Formula & Symmetry & System & Theory & Remark & Result \\
\hline
oxidation of the Si–H bond in the silicon cluster model Si(SiH3)3–H by aqueous H2O2 & - & 3 further explicit waters, etchant at 1 mol/L, multistep oxidation & PBE0-D3(BJ)/SMD//B3LYP-D4 & this method missed its lab check & Gibbs free energy barrier at 25 °C (largest rise from the reactants or any preceding minimum) 140.0 kJ/mol; log10 of the Eyring rate constant per bond (s⁻¹) at 25 °C and 1 M etchant -11.7 \\
clean (0001) surface of ruthenium & - & reaction Al(iBu)3 → C12H26Al* + H* (by C-H scission; Al(iBu)3 = triisobutylaluminium), 1.57 nm² cell, gas at 10 Pa & transition-state theory on optB88-vdW//r2SCAN+rVV10 & r2SCAN+rVV10 missed its lab check on sticking probabilities; a lower path may exist; with estimated vibrations & log10 k_fwd (k_fwd in s⁻¹, adsorbed reactant) at 250 °C 9.2 \\
W(CO)6 on unpassivated RuAl(110) & - & coverage 1.00 per nm², intact & r2SCAN+rVV10 & at best metastable, as a reacted form is lower in r2SCAN+rVV10 & sum of the net atomic Bader charges over the adsorbate -2.33 e; Φ(with adsorbate) − Φ(without adsorbate) 0.53 eV \\
PdSi & Pnma & 0.2 at.% excess Pd & PBEsol + dilute-defect thermodynamics & the same calculation in r2SCAN missed its lab check on diffusion in compounds; a lower path may exist & Arrhenius activation energy of D_b for the Si antisite-vacancy pair at 300 °C, including defect formation and migration 6.25 eV; total effective activation energy along b for diffusion by vacancy pairs (divacancies) at 300 °C, formation plus migration 2.55 eV \\
gas-phase dissociation AlBr3(SMe2)⁻ (in loosely held pieces) → AlBr3⁻ + Me2S & - & - & ωB97M-V//ωB97X-D3(BJ) & not checked against measurements & dissociation energy (T = 0 K) 0.99 eV \\
InGaZnO4 (amorphous, quench rate = 270 K/ps) & - & O atom (bonded to 2 In, 1 Ga and 1 Zn; 3.98 Å from the defect) at an O vacancy (charge +2; the missing O was bonded to 1 In and 2 Ga; nearest metals Ga at 2.1 Å, In at 2.2 Å, Ga at 2.4 Å, Zn at 3.0 Å and Ga at 3.0 Å) & DFT (r2SCAN) & such values missed their lab check; a learned potential made the glass; includes a lasting rearrangement of the glass & C_Q(¹⁷O) 3.42 MHz; quadrupole asymmetry parameter η 0.41 \\
the reaction CH2NH* → CH2* + NH* on Co/Si-terminated CoSi(100) & - & - & harmonic transition-state theory on rev-vdW-DF2 & this method missed its lab check on barriers & 200 °C forward rate constant, log10(k/s⁻¹) -0.9; 300 °C forward rate constant, log10(k/s⁻¹) 1.6; 400 °C forward rate constant, log10(k/s⁻¹) 3.4; log10 of the reverse rate constant in s⁻¹ at 300 °C, per site at unit coverages 3.4; common logarithm of the reaction probability per molecule striking the surface from the gas at 300 °C -0.1 \\
3C-SiC & F-43m, cubic & O–vacancy defect pair (O_C–V_C), 3C polytype, charge +1, spin 1/2, about Cs symmetry, nucleus: Si with 4 C at 1.88 to 1.91 Å, 3.06 Å from the atom with the most spin, mean of 2 alike & r2SCAN on HSE06 geometries & - & net spin within the atom's Voronoi cell 0.007 electrons \\
rutile TiO2 with 1 Hf for Ti in 8 formula units & - & (101) film clamped to the lattice of RuO2, space group P-1 & r2SCAN+rVV10 & not checked against measurements; for one orientation of the dopants & VBM O fraction 0.98; Ti contribution to the conduction band minimum 0.94; O contribution to the conduction band minimum 0.05 \\
(O2)_i in a-In2O3 & - & at a site beside a void where it rests at charge 0 as a triplet O2 molecule, with O bonded to In at 2.50 Å, and O bonded to no metal & DFT (r2SCAN) & a learned potential made the glass; not checked against measurements, and a related check on crystals missed; one site in one model; in a larger cell the conduction band may take its electrons; includes a lasting rearrangement of the glass & (0/2−) CTL below the CBM 0.52 eV; (−/2−) CTL below the CBM -0.01 eV \\
a-InZnO (In:Zn = 1:5) & - & Zn atom (bonded to 4 O; 2.76 Å from the defect) at interstitial H (charge +1; as a hydroxyl; nearest metals Zn at 2.4 Å, Zn at 2.4 Å, Zn at 2.4 Å, Zn at 2.5 Å and Zn at 2.5 Å) & HSE06 on r2SCAN geometries & such values missed their lab check; a learned potential made the glass & electric quadrupole interaction constant C_Q(⁶⁷Zn) 27.4 MHz \\
aqueous equilibrium [Ce(H2O)9]⁴⁺ + H3SiO4⁻ ⇌ [Ce(H3SiO4)(H2O)7]³⁺ + 2 H2O & - & ligand, in any protonation state: silicate & ωB97M-V/C-PCM//B3LYP-D4 with no outer waters & the same calculation in ωB97M-V/SMD missed its lab check & log₁₀ K_bind (25 °C) 37.0 \\
an isolated pair of neutral Si and Mo atoms & - & lowest electronic state found, head-on collision, by centre-of-mass energy & scalar-relativistic PBE0 & not checked against measurements & r_min at 1 eV 1.758 Å; r_min at 3 eV 1.668 Å; r_min at 10 eV 1.492 Å; r_min at 30 eV 1.275 Å; r_min at 100 eV 1.010 Å; r_min at 300 eV 0.760 Å \\
a-In–Ga–Zn–O with cation ratio In:Ga:Zn = 2:1:1 & - & O atom (bonded to 3 In and 1 Zn at 1.97 to 2.27 Å), defect-free, quenched sample 5 & HSE06 on r2SCAN geometries & such values missed their lab check; a learned potential made the glass & C_Q(¹⁷O) -2.43 MHz \\
w-Al0.75Sc0.25N with 12.5% Hf and 4.17% compensating vacancies on the cation sublattice & - & stress-free, one quasi-random Al28Sc12Hf6N48 cell & DFT-PBEsol & the same calculation in r2SCAN+rVV10 missed its lab check & thickness-mode electromechanical coupling coefficient kt² 29.8 % \\
β-Si3N4(0001) with mixed NH2 (6.0 per nm²) and NH (6.0 per nm²) termination & - & reaction N-H* + SiH4 → N-SiH3* + H2 (first ligand exchange), 1.50 nm² cell & RPBE//r2SCAN+rVV10 & r2SCAN+rVV10 missed its lab check on barriers & activation energy with respect to the adsorbed reactant 1.62 eV; energy of the transition state above the separated reactants 1.83 eV; reverse barrier from the adsorbed products 1.98 eV; overall energy barrier including desorption (largest rise from any state to a later one) 1.83 eV \\
Sb-doped ZnO (P63mc, 2.78% of Zn sites substituted, 1.2×10²¹ cm⁻³) & - & periodic array of neutral dopants, at the undoped r2SCAN lattice, site symmetry 3m, no spin-orbit coupling & LAK on r2SCAN geometries & not checked against measurements; another form is close in energy, and other methods may prefer it; one dopant per cell can't show mixed charge states & number of free electrons donated by each dopant atom 1 \\
substitutional H on the S site in freestanding 2H-MoS2 monolayer & - & - & rev-vdW-DF2 & not checked against measurements & formation energy in the neutral charge state with gas-phase H2 and α-S as references 2.61 eV \\
the gas-phase reaction Si(NMe2)4 + NH3 → Si(NH2)(NMe2)3 + HNMe2 & - & - & ωB97M-V//PBE0-D3(BJ) & not checked against measurements & ΔH(298 K) of reaction 8.6 kJ/mol; Gibbs free energy of reaction at 298 K and 1 bar -5 kJ/mol; Gibbs free energy of reaction at 500 K and 1 bar -15 kJ/mol; Gibbs free energy of reaction at 700 K and 1 bar -24 kJ/mol \\
W(CO)(PH3)⁻ formation from gaseous W(CO)2(PH3) by electron-induced dipolar dissociation with loss of CO⁺ & - & - & PBE0-D3(BJ)//ωB97X-D3(BJ) & not checked against measurements & E_th (thermochemical, 0 K) 15.74 eV \\
freestanding rutile-type GeO2 (P42/mnm) nanosheet with (110) faces and a thickness of 4 cation layers & - & 2×1 cell, with 4 H2O taken up on each face per 36 Å² cell & r2SCAN+rVV10 & not checked against measurements & cation-plane spacing d(1–2), numbered from the outermost plane, mean of top and bottom 3.117 Å; cation-plane spacing d(2–3), numbered from the outermost plane, mean of top and bottom 3.114 Å \\
amorphous HfO2 with 6.7 OH per nm² & - & CF3COOH adsorbed, 1.19 nm² cell & r2SCAN+rVV10 & not checked against measurements; one patch of a glass that a learned potential made & molecular adsorption energy, E(surface + molecule) − E(surface) − E(molecule) -1.22 eV \\
SbCl2⁻ + O dissociation channel of electron attachment to an isolated SbOCl2 molecule & - & - & CCSD(T)//ωB97X-D3(BJ) & not checked against measurements; a ground state's spin is unsure & E_th (thermochemical, 0 K) 1.06 eV \\
Ge in the Σ5 (001) twist grain boundary of BCC Mo & - & one solute atom per 0.99 nm² & DFT (r2SCAN) & this method missed its lab check & minimum segregation energy over all sites, relative to a substitutional site in bulk Mo (negative if bound) -0.94 eV \\
unimolecular decomposition CuHCl⁻ → Cl⁻ + CuH in vacuum & - & - & ωB97M-V//ωB97X-D3(BJ) & not checked against measurements; the double hybrid and the other functionals disagree & dissociation energy (T = 0 K) 2.34 eV \\
Sr3Ti2O7:Ca (Ruddlesden-Popper structure, 4 Ca in place of Sr per 2 f.u.) & - & lowest arrangement found, stress-free, space group Cmc21, the ideal Ruddlesden-Popper cell's axes a ≤ b & DFT-PBEsol & not checked against measurements; includes local shifts around the defects & polar displacement parallel to a averaged over titanium sites 0.062 Å; average b-axis polar displacement of titanium atoms 0.062 Å; polar displacement parallel to c averaged over titanium sites 0.000 Å \\
Hf0.5Zr0.5O2/SiO2 on Si(001) & - & mean line of the regular Zr atoms inside the amorphous Hf0.5Zr0.5O2 in a stack & r2SCAN ΔSCF on HSE06 geometries & one small model of the interface & difference of the Zr 3d binding energy from that of gaseous ZrF4 (the solid's counted from the valence band maximum of Si, and the gas's from the vacuum level) -8.32 eV \\
polar orthorhombic (Pca21) Hf0.5Zr0.5O2 with Ge on 6.25% of the cation sites and uncompensated vacancies on 1.56% of the O sites & - & stress-free, one quasi-random Hf15Zr15Ge2O63 cell, single domain, axis 1 the long one and 3 along the polarization as counted from fluorite & r2SCAN+rVV10 & not checked against measurements & e33 piezoelectric coefficient -1.65 C m⁻²; e31 piezoelectric coefficient -1.72 C m⁻²; e32 piezoelectric coefficient -1.65 C m⁻²; e15 piezoelectric coefficient -0.49 C m⁻²; e24 piezoelectric coefficient 0.81 C m⁻² \\
a-InZnO (In:Zn = 1:3) & - & O atom (bonded to 2 In and 2 Zn; to 3 In and 1 Zn without the defect; 2.76 Å from the defect) at an O vacancy (charge 0; the missing O was bonded to 2 In and 2 Zn; nearest metals In at 1.4 Å, Zn at 2.1 Å, In at 2.7 Å, Zn at 3.2 Å and Zn at 3.3 Å) & DFT (r2SCAN) & not checked against measurements; a learned potential made the glass; includes a lasting rearrangement of the glass; with the core hole its sign may differ & initial-state chemical shift of the O 1s binding energy from its mean in the defect-free film 0.18 eV; O 1s binding energy shift without final-state effects, relative to the same atom in the absence of the defect 0.22 eV \\
bare platinum (111) facet & - & etch step HF(g) → F (on 1 Pt) + H (on 1 Pt) (HF breaking its H-F bond), 1.07 nm² cell & transition-state theory on RPBE//r2SCAN+rVV10 & not checked against measurements; its electronic state is in doubt & log10 of the gas-surface reaction rate per open site in s⁻¹ at 1 Torr and 25 °C, gas phase as the initial state -12.8; log10 of the gas-surface reaction rate per open site in s⁻¹ at 1 Torr and 250 °C, gas phase as the initial state -6.1; log10 of the gas-surface reaction rate per open site in s⁻¹ at 1 Torr and 600 °C, gas phase as the initial state -2.3 \\
splitting of HBr(g) into atomic bromine and atomic hydrogen & - & - & ωB97M-V//ωB97X-D3(BJ) & not checked against measurements & bond strength (BDE, 0 K) 3.62 eV \\
monoclinic Hf0.5Zr0.5O2, space group P21/c, doped with cadmium (9.38% of cation sites) and containing 4.69% compensating oxygen vacancies & - & stress-free, one quasi-random Zr15Hf14Cd3O61 cell & r2SCAN+rVV10 & not checked against measurements; the polar phase is strongly distorted; a more distorted form of the stress-free polar phase is lower & E − E_Pca2_1 -26.1 meV per formula unit \\